First-principles data

gaseous TeF6, name: tellurium hexafluoride | ωB97M-V//ωB97X-D3(BJ) | F 2p share of the extra electron's orbital in the relaxed anion: 57 % | Te 5s share of the extra electron's orbital in the relaxed anion: 39 % | root-mean-square radius of the extra electron's orbital in the relaxed anion: 1.9 Å
gaseous AsF5, name: arsenic pentafluoride | ωB97M-V//ωB97X-D3(BJ) | F 2p share of the extra electron's orbital in the relaxed anion: 46 % | As 4s share of the extra electron's orbital in the relaxed anion: 30 % | As 4p share of the extra electron's orbital in the relaxed anion: 18 % | share of the extra electron's orbital in the relaxed anion that lies outside the free atoms' occupied shells: 4 % | root-mean-square radius of the extra electron's orbital in the relaxed anion: 1.7 Å
gaseous BiF5, name: bismuth pentafluoride | ωB97M-V//ωB97X-D3(BJ) | F 2p share of the extra electron's orbital in the relaxed anion: 60 % | Bi 6s share of the extra electron's orbital in the relaxed anion: 37 % | root-mean-square radius of the extra electron's orbital in the relaxed anion: 2.0 Å
gaseous SF5, name: sulfur pentafluoride | ωB97M-V//ωB97X-D3(BJ) | F 2p share of the extra electron's orbital in the relaxed anion: 57 % | S 3s share of the extra electron's orbital in the relaxed anion: 21 % | S 3p share of the extra electron's orbital in the relaxed anion: 18 % | root-mean-square radius of the extra electron's orbital in the relaxed anion: 1.6 Å